Computed values

Si(111), with one H on each top Si atom, etch step (*Si)3Si• + CH2F2(g) → (*Si)3SiF + CH2F(g) (the dangling bond taking F from CH2F2), 1.15 nm² cell by r2SCAN+rVV10 (remark: its k-points omit Γ, so the gap may be too wide) => E_HOMO − E_vac of the slab before reaction -5.06 eV, position of the slab's lowest empty level prior to reaction, with the vacuum level set to zero -3.95 eV, slab HOMO energy vs. vacuum after reaction, with any gas-phase product removed -5.25 eV
amorphous Si3N4 substrate covered with NH2 at 4.3 per nm² and NH at 4.3 per nm², etch step (*N)2(*NH)Si(NH2) + HF(g) + NH3(g) → (*N)2(*NH)SiF + NH3(g) + NH3(g) (HF replacing NH2, with NH3 as the proton's relay), Si center with Si-N distances of 1.71, 1.71, 1.81 and 1.85 Å before reaction, 1.71 Å bond cleaved, 1.16 nm² simulation cell by r2SCAN+rVV10 (remark: its edge-sharing tetrahedra may be unusually reactive; one patch of a glass that a learned potential made; one site of one small amorphous model; the surface is metastable, as it has a lower form) => slab HOMO energy vs. vacuum after reaction, with any gas-phase product removed -4.86 eV, position of the slab's lowest empty electronic level after the step and loss of any gaseous product (vacuum level set to zero) -0.98 eV, outward dipole difference per cell, μ_final − μ_initial, between the surfaces after and before the step, with any gaseous product desorbed -0.24 e Å
amorphous SiO2 surface with an OH density of 4.1 nm⁻², inhibitor layer of aniline (bound by aniline + OH* → C6H6N* + H2O), A = 1.45 nm², θ = 0.7 molecules nm⁻² by r2SCAN+rVV10 (remark: one patch of a glass that a learned potential made; the slab has a lower form; this layer may not form) => HOMO level of the slab relative to vacuum -5.47 eV, slab CBM position on the absolute (vacuum) energy scale -1.69 eV
amorphous HfO2 surface with an OH density of 6.7 nm⁻², full inhibitor layer of methanesulfonic acid (bound by MeSO3H + OH* → CH3SO3* + H2O), A = 1.19 nm², θ = 4.2 molecules nm⁻² by r2SCAN+rVV10 (remark: one patch of a glass that a learned potential made) => HOMO level of the slab relative to vacuum -5.41 eV, slab CBM position on the absolute (vacuum) energy scale -1.10 eV